Calculated properties

Calculations on Au4NCl (I-4m2) with PET-OMAD-S (machine-learned potential) yield a lowest ω_opt(Γ) (< 0 if imaginary) of 36.52 cm-1. Calculations on tetragonal K2PtH4 (I4/mmm) (-2.4% uniaxial strain parallel to [100]) with PBEsol yield a lowest ω_opt(Γ) (< 0 if imaginary) of 93.57 cm-1, a mean high-frequency relative permittivity of 2.980 and a direction-averaged n(0) of 1.726. With PBE, we obtain for rhombohedral ordered Sc0.5Al0.5N (R3m) a lowest ω_opt(Γ) (< 0 if imaginary) of 165.3 cm-1, a mean high-frequency relative permittivity of 5.966, a direction-averaged n(0) of 2.442 and a Δn (n_e − n_o) of -0.061. With PBE, we obtain for tetragonal ordered Zr0.5Hf0.5O2 (P-4m2) (+3.6% uniaxial deformation along [110], cell otherwise fixed) a lowest ω_opt(Γ) (< 0 if imaginary) of -65.67 cm-1 and a mean high-frequency relative permittivity of 5.283.